Computed values

rev-vdW-DF2 predicts that SiH2I on Co/Si-terminated CoSi(100) at an initial Co adatom coverage of 20.5 × 10¹⁴ cm⁻² (in-plane cell area 1.17 nm²) (remark: an adsorbed state may be short-lived) has a shortest Si–Co bond length between adsorbate and surface of 2.25 angstrom, a shortest H–Co bond length between adsorbate and surface of 1.63 angstrom, a shortest I–Co bond length between adsorbate and surface of 2.72 angstrom, a longest silicon-hydrogen bond length in the adsorbate of 1.70 angstrom and a length of the Si–I bond in the adsorbed state of 2.58 angstrom.